Q: What does r²SCAN give for Cu2Fe3Al3 in Immm, orthorhombic (remark: doubtful: it relaxed to a cell whose proportions differ from the given one's by over 8%)?
A: The magnetic moment is 0.29 μ_B/atom.

Task: estimate the r²SCAN result for a chlorine atom occupying a nitrogen lattice site (next to 3 Nb and 3 Ta) in TaNb2CN2 in P-6m2, hexagonal (1 in 16).
Answer: density of states within about 0.4 eV of the Fermi energy 0.295 states/eV per atom

Q: What does PBEsol give for CsClF2 in C2/m, monoclinic?
A: The Voigt–Reuss–Hill shear modulus is 3.01 GPa, the Hill Young's modulus E_H is 8.25 GPa, the Poisson's ratio from the Hill-averaged bulk and shear moduli is 0.369, the isotropic aggregate V_P is 2.187 km s⁻¹ and the polycrystalline shear wave velocity is 0.995 km s⁻¹.

Task: estimate the PBEsol result for BaMg2PtAu in I4mm.
Answer: density of states within about 0.2 eV of the Fermi energy 0.414 states/eV per atom, Voigt–Reuss–Hill shear modulus 21.04 GPa, Hill Young's modulus E_H 56.57 GPa, single-crystal elastic constant C11 79.60 GPa, single-crystal elastic constant C12 44.85 GPa and single-crystal elastic constant C13 51.58 GPa

Q: What does LDA give for a fluorine atom occupying an oxygen lattice site (site 1 of 3) in SrCaAl4O8 in Imm2, orthorhombic (1 in 24) (remark: doubtful: it includes the strain energy of another functional's geometry)?
A: The energy of substitution is 2.41 eV.

Task: estimate the PBEsol result for Hf2TiNi in P4/mmm.
Answer: density of states within about 0.4 eV of the Fermi energy 1.058 states/eV per atom

Q: What does PBEsol give for Nb substituting for Hf in Hf4Ru7Ge6 in Im-3m (1 in 8)?
A: The density of states within about 0.4 eV of the Fermi energy is 0.565 states/eV per atom.

Task: estimate the HSEsol result for a (110)-oriented V5Cr4 surface in I4/mmm, tetragonal (6.1 Å film) (remark: doubtful: it includes the strain energy of another functional's geometry).
Answer: surface energy 3.43 J m⁻²

Task: estimate the optB88-vdW result for Ta2Si3C5 in Cm, monoclinic (remark: doubtful: it includes the strain energy of another functional's geometry).
Answer: heat of formation 0.00 eV per atom

Task: estimate the N12 result for ordered Cs1.5Rb1.5Bi in P3m1, trigonal (remark: doubtful: it includes the strain energy of another functional's geometry).
Answer: heat of formation -0.19 eV per atom

Task: estimate the MACE-MPA-0 (machine-learned potential) result for In2Ga2Al2AsSb5 in P1, triclinic.
Answer: heat of formation -0.17 eV per atom

Task: estimate the SevenNet-0+D3(BJ) (machine-learned potential) result for a neutral selenium vacancy (site 2 of 2) in Zn6S3Se2Te in P3m1, trigonal (36-atom cell, from the pure elements).
Answer: ΔE_f 3.91 eV

Task: estimate the HISS result for a nitrogen atom occupying a sulfur lattice site (2-fold site) in ordered In0.5Al0.5S in C2/m, monoclinic (1 in 16).
Answer: density of states within about 0.4 eV of the Fermi energy 0.075 states/eV per atom

Task: estimate the r2SCAN+SOC result for the (101) surface of Ta5Nb4Ru in P4/mmm (9.5 Å film).
Answer: calculated bandgap energy 0.00 eV

Task: estimate the HSE06 result for MgMn4ZnSe6 in Amm2.
Answer: calculated bandgap energy 1.23 eV

Task: estimate the MACE-MPA-0+D3(BJ) (machine-learned potential) result for the (100) surface of RbAgO2 in Cmcm (4.6 Å film).
Answer: surface energy 0.32 J m⁻²

Task: estimate the vdW-DF2 result for SrPdZnGa in R3m, rhombohedral.
Answer: density of states within about 0.4 eV of the Fermi energy 0.485 states/eV per atom

Task: estimate the r2SCAN+D3(BJ)-ATM result for a titanium atom occupying a scandium lattice site in YScO3 (yttrium scandate) in Pnma, orthorhombic (1 in 8).
Answer: total magnetization of the cell 1 μ_B and highest spin moment of any atom 0.698 μ_B

Task: estimate the HSE06 result for a (010)-oriented Cs2WO2F4 surface in C2/m, monoclinic (12.3 Å film).
Answer: surface energy 0.17 J m⁻²

Task: estimate the PET-OMat-S (machine-learned potential) result for a neutral platinum-on-iron antisite in Fe4Pt3Pd in P4/mmm, tetragonal (32-atom cell, from the pure elements).
Answer: ΔE_f 0.06 eV

Task: estimate the r2SCAN+D3(BJ) result for ZrSnS3Se in Pmn21, orthorhombic.
Answer: mean atomic volume 24.1 Å³ per atom

Q: What does HSE06 give for an iridium atom occupying a platinum lattice site in Pt2PdSi4 in R-3m, rhombohedral (1 in 8)?
A: The density of states within about 0.4 eV of the Fermi energy is 0.263 states/eV per atom.

Q: What does HSE06 give for Cu substituting for Sn in Pb6Sn2S7Se in Pmmm (1 in 4)?
A: The calculated maximum gap around the Fermi energy is 0.642 eV and the calculated E_gap (HOMO-LUMO) is 0.000 eV.

Task: estimate the HSE06 result for a vanadium atom occupying a tungsten lattice site in α-tungsten diphosphide (25% V).
Answer: density of states within about 0.4 eV of the Fermi energy 0.306 states/eV per atom